{"compound": "SiGe (F-43m) with Bi on 3.7% of the Si sites (8.7×10²⁰ cm⁻³)", "system": "ordered alloy, periodic array of neutral dopants, at the undoped r2SCAN lattice, no spin-orbit coupling", "method": "DFT-r2SCAN", "remark": "not checked against measurements", "height of the Fermi level above the conduction band bottom for rigid-band doping of the pure crystal to the same free-electron density [eV]": 0.260, "DOS(EF) of the pristine host under equivalent rigid-band electron doping [per eV per cm³]": 5.3e+21}
{"compound": "Si3Ge:Te (P-4m2, 12.5% of Ge sites, [Te] = 1.5×10²¹ cm⁻³)", "system": "long-range-ordered alloy, regularly spaced neutral dopants, constrained to the pristine r2SCAN cell, no SO coupling", "method": "TASK on r²SCAN geometries", "remark": "not checked against measurements; the sampled k-points may miss some valleys", "height of the Fermi level above the conduction band bottom in the undoped crystal with the same free-electron density and a uniform neutralising background [eV]": 0.822}
{"compound": "β-Ga2O3 (C2/m) with H on 1.67% of the O sites (9.5×10²⁰ cm⁻³)", "system": "periodic array of neutral dopants, site beside 3 Ga (1 of them tetrahedral), at the undoped r2SCAN lattice, site symmetry m, no spin-orbit coupling", "method": "LAK on r²SCAN geometries", "remark": "not checked against measurements; another form is close in energy, and other methods may prefer it; the Fermi level is uncertain", "penetration of the Fermi level into the conduction band [eV]": 0.844}
{"compound": "hexagonal SiC (4H, P6₃mc) with 1.0×10²¹ N atoms/cm³ occupying 2.08% of the C positions", "system": "neutral impurity under periodic boundary conditions, cubic-like (k) site surrounded by 4 Si, site-symmetry group 3m, cell held at the undoped r2SCAN lattice, without spin-orbit coupling", "method": "LAK on r²SCAN geometries", "remark": "not checked against measurements; another form is close in energy, and other methods may prefer it", "height of the Fermi level above the conduction band bottom in the undoped crystal with the same free-electron density and a uniform neutralising background [eV]": 0.326}
{"compound": "cubic SiC (3C, F-43m) with 3.12% of the carbon atoms replaced by nitrogen (1.5×10²¹ cm⁻³)", "system": "periodically doped with neutral impurities, r2SCAN cell parameters from before doping, excluding SOC", "method": "DFT-r2SCAN", "remark": "not checked against measurements", "height of the Fermi level above the conduction band bottom in the undoped crystal with the same free-electron density and a uniform neutralising background [eV]": 0.644}
{"compound": "InGaZnO4 (R3m) with H on 2.78% of the O sites (1.4×10²¹ cm⁻³)", "system": "crystal with Ga and Zn in separate layers, periodic array of neutral dopants, site beside 1 Ga and 3 Zn, at the undoped r2SCAN lattice, site symmetry m, no spin-orbit coupling", "method": "LAK on r²SCAN geometries", "remark": "not checked against measurements", "height of the Fermi level above the conduction band bottom for rigid-band doping of the pure crystal to the same free-electron density [eV]": 1.309, "DOS(EF) of the pristine host under equivalent rigid-band electron doping [per eV per cm³]": 2.1e+21}
{"compound": "ZnO (space group P63mc) doped with 1.2×10²¹ cm⁻³ Mo (2.78% of the Zn sublattice)", "system": "neutral dopants in a periodic supercell, lattice constants fixed at the undoped r2SCAN values, 3m site symmetry, without SOC", "method": "HSE06 on r²SCAN geometries", "remark": "not checked against measurements", "height of the Fermi level above the conduction band bottom in the undoped crystal with the same free-electron density and a uniform neutralising background [eV]": 1.751}
{"compound": "Ga-site-doped GaAs (F-43m) with 8.1×10²⁰ Si atoms per cm³ (3.7% of that sublattice)", "system": "periodically doped with neutral impurities, r2SCAN cell parameters from before doping, excluding SOC", "method": "TASK on r²SCAN geometries", "remark": "not checked against measurements", "height of the Fermi level above the conduction band bottom for rigid-band doping of the pure crystal to the same free-electron density [eV]": 0.693, "DOS(EF) of the pristine host under equivalent rigid-band electron doping [per eV per cm³]": 3.7e+21}
{"compound": "C2/m β-Ga2O3 with 8.33% Nb-for-Ga substitution (3.2×10²¹ dopants per cm³)", "system": "ordered neutral dopants, site CN = 6 (O neighbors), undoped-host lattice (r2SCAN), site sym. m, w/o SOC", "method": "DFT-r2SCAN", "remark": "not checked against measurements; dopant states pin the Fermi level, so the carrier count is an estimate", "penetration of the Fermi level into the conduction band [eV]": 0.781}
{"compound": "ZnO (space group P63mc) doped with 2.6×10²¹ cm⁻³ Hf (6.25% of the Zn sublattice)", "system": "periodically doped with neutral impurities, r2SCAN cell parameters from before doping, excluding SOC", "method": "HSE06 on r²SCAN geometries", "remark": "not checked against measurements", "penetration of the Fermi level into the conduction band [eV]": 2.538}
{"compound": "Ge (Fd-3m) with As on 3.12% of the Ge sites (1.4×10²¹ cm⁻³)", "system": "periodic array of neutral dopants, at the undoped r2SCAN lattice, no spin-orbit coupling, conduction band edge taken at L", "method": "TASK on r²SCAN geometries", "remark": "not checked against measurements; the sampled k-points may miss some valleys", "height of the Fermi level above the conduction band bottom in the undoped crystal with the same free-electron density and a uniform neutralising background [eV]": 0.553}
{"compound": "C2/m β-Ga2O3 with 8.33% Hf-for-Ga substitution (3.2×10²¹ dopants per cm³)", "system": "ordered neutral dopants, site CN = 6 (O neighbors), undoped-host lattice (r2SCAN), w/o SOC", "method": "TASK on r²SCAN geometries", "remark": "not checked against measurements", "height of the Fermi level above the conduction band bottom in the undoped crystal with the same free-electron density and a uniform neutralising background [eV]": 1.837}
{"compound": "F-43m phase of InAs with Si-for-In substitution at 6.25% of the In positions (doping level 1.1×10²¹ cm⁻³)", "system": "ordered doping with neutral centers, lattice parameters constrained to undoped r2SCAN+rVV10 values, excluding spin-orbit coupling", "method": "DFT-r2SCAN", "remark": "not checked against measurements", "height of the Fermi level above the conduction band bottom for rigid-band doping of the pure crystal to the same free-electron density [eV]": 1.450, "DOS(EF) of the pristine host under equivalent rigid-band electron doping [per eV per cm³]": 5.3e+21}
{"compound": "crystalline silicon (Fd-3m) with 3.9×10²⁰ cm⁻³ of antimony impurities occupying 0.781% of the lattice sites", "system": "periodically doped with neutral impurities, r2SCAN cell parameters from before doping, excluding SOC", "method": "TASK on r²SCAN geometries", "remark": "not checked against measurements", "height of the Fermi level above the conduction band bottom in the undoped crystal with the same free-electron density and a uniform neutralising background [eV]": 0.169}
{"compound": "ZnO (P63mc) with Hf on 2.78% of the Zn sites (1.2×10²¹ cm⁻³)", "system": "periodic array of neutral dopants, at the undoped r2SCAN lattice, no spin-orbit coupling", "method": "DFT-r2SCAN", "remark": "not checked against measurements", "penetration of the Fermi level into the conduction band [eV]": 1.650}
{"compound": "P6_3mc ZnO with a substitutional Zr_Zn concentration of 8.8×10²⁰ cm⁻³ (2.08% of Zn sites)", "system": "periodically doped with neutral impurities, r2SCAN cell parameters from before doping, excluding SOC", "method": "TASK on r²SCAN geometries", "remark": "not checked against measurements", "height of the Fermi level above the conduction band bottom in the undoped crystal with the same free-electron density and a uniform neutralising background [eV]": 1.419}